Simulation summary

TaWMo4RuIr (Pmm2) / r2SCAN / mean bond length at the Ta site for 14-fold coordination 2.903 Å